Simulation summary

1. tetragonal GaCo2Ge (P4/mmm, #123): DFT-r2SCAN real part of the dielectric function at 633 nm 5.9, imaginary part of the relative permittivity at 633 nm 18
2. Ba3Sr2Ca2 (C2/m): DFT-r2SCAN dNN(Ba–Ca) 3.99 Å, nearest-neighbour Ba–Ba distance 4.03 Å, nearest-neighbour Sr–Sr distance 4.14 Å
3. Ta6NbW (Cmmm): DFT-r2SCAN stiffness matrix element C44 65.1 GPa, stiffness matrix element C55 69.4 GPa, stiffness matrix element C66 65.4 GPa
4. tetragonal HgRb2F4 (I4/mmm, #139): DFT-r2SCAN hole effective mass in the ab plane 0.63 m_0